Calculated properties

fifth transition state in the aqueous cleavage of the Si-O bond of Si(OH)F2-OSiH3 (a cluster model of SiO2) by F⁻, 4 further explicit waters, etchant at 1 mol/L, associative path; at this point: Si-O breaks
functional: ωB97M-V/SMD//B3LYP-D4
WBI of the Si–O bond to the leaving group: 0.12
q_IAO(central Si): 1.97 e
IAO atomic charge on the departing O atom: -0.89 e

HfZrO4 in Pc, Sr on Hf's site, net spin 1 μB at charge +1 and 0 μB at charge 0
functional: DD-r²SCAN + one-dimensional multiphonon theory with HSE06 coupling
remark: the same atoms are lower as another defect; the host also self-traps holes; from an extrapolated curve; such values missed their lab check badly, and real capture can be far faster
direct non-radiative multiphonon capture cross-section for holes at 300 K, defect initially in charge state 0: 1.6e-14 cm²

Au in Fm-3m, Sc migration by the vacancy mechanism, on Au's site, paired with a vacancy of Au
functional: r²SCAN
QTAIM (Bader) net atomic charge of Sc at the saddle point: 1.77 e
magnetic moment of Sc at the transition state: 0 μ_B
saddle-point relaxation volume: -2.5 Å^3
nearest scandium-gold distance at the transition state: 2.69 Å

aqueous H2O2 oxidation of the Si–H bond in the SiGeSn model cluster Si(SiH3)(SnH3)(OH)–H, 3 extra explicit waters, c(etchant) = 1 mol/L, oxidation in one step
functional: ωB97M-V/C-PCM//B3LYP-D4
remark: this method missed its lab check
ΔGTS vs. isolated reactants (Si–O + H–O formation, Si–H + O–O scission, T = 25 °C): 141.1 kJ/mol

H2O on F/Ru(0001) at an F precoverage of 11.8 atoms/nm², cell cross-section 1.02 nm^2
functional: r²SCAN+rVV10//rev-vdW-DF2
remark: the same calculation in rev-vdW-DF2 missed its lab check on clean surfaces
adsorption energy E_ads (negative = bound): -1.54 eV
ΔE_ads relative to the clean surface (positive = weaker adsorption): -0.80 eV

polar Pca2₁ Hf0.5Zr0.5O2 with cation-site fractions of 6.25% Mg and 12.5% Nb, fully relaxed, one Hf13Zr13Nb4Mg2O64 special quasirandom structure (SQS), single-domain, x_1 along the long axis and x_3 along P, with P referenced to fluorite
functional: LDA
remark: not checked against measurements
33 component of the piezoelectric stress tensor e: -1.61 C m⁻²
31 component of the piezoelectric stress tensor e: -1.59 C m⁻²
32 component of the piezoelectric stress tensor e: -1.63 C m⁻²
15 component of the piezoelectric stress tensor e: -0.18 C m⁻²
24 component of the piezoelectric stress tensor e: 0.76 C m⁻²

m-HfO2(-111), clean surface, ligand transfer O* + SiF4 → O-SiF3* + F*, which hands F to a top Hf atom (originally bonded to 6 O), 1.31 nm^2 surface supercell
functional: ωB97M-V//r²SCAN+rVV10
remark: not checked against measurements; a higher saddle may lie on the way; the saddle covers only a later part of the step; the saddle covers only part of the step
activation barrier in the reverse direction: 0.08 eV

AsGa, S-Be pair (S_{As}–Be_{Ga}), charge 0, atom: S with 1 Be at 2.29 Å and 3 Ga at 2.47 Å, part of the defect
functional: PBEsol ΔSCF on r²SCAN geometries
remark: such values missed their lab check, which had only other elements; one k-point can split like atoms by about 0.3 eV
ΔEB(S 2p) relative to S_As (q = +1): -0.26 eV

amorphous Ga2O3, H atom (neighbours Ga at 1.55 Å (which has 5 O); nearest O at 2.29 and 2.46 Å) at interstitial H (charge -1; as H on metal; nearest metals Ga at 1.6 Å, Ga at 2.8 Å, Ga at 2.9 Å, Ga at 3.0 Å and Ga at 3.2 Å)
functional: LAK on r²SCAN geometries
remark: such values missed their lab check, which had only other elements; a learned potential made the glass; usually not the lowest form at this charge
²H QCC (C_Q): 0.078 MHz
EFG asymmetry parameter η: 0.08

protolytic cleavage of a ligand from NbF5 by CH3C(O)OH yielding Nb(CH3C(O)O)F4 and HF in the gas phase
functional: ωB97X-D3(BJ)
Δ‡S at 298 K and 1 bar (singlet PES, referenced to separated reactants): -178.7 J/(mol K)
zero-point vibrational energy contribution to the enthalpy of activation from separated reactants along the singlet path: 0.4 kJ/mol

W-site Nb in amorphous W2C, arithmetic mean over sites
functional: r²SCAN
remark: a learned potential made the glass
Bader effective charge of Nb, positive for electron loss: 1.23 e
atoms-in-molecules (AIM) volume of Nb: 12.8 Å^3
m_Nb: 0 μ_B
distance between Nb and the closest atom: 2.21 Å

oxygen-vacancy–fluorine complex near the interface of amorphous-Al2O3-capped monolayer WSe2, a-Al2O3 side of interface 1, d = 1.7 Å
functional: HISS
remark: one site in one model; not checked against measurements
binding energy of F relative to a free F atom (positive if bound), charge state +1 before and after binding: 7.11 eV
binding energy of F relative to the free atom (positive = bound), Fermi energy at the gap centre of monolayer WSe2: 6.15 eV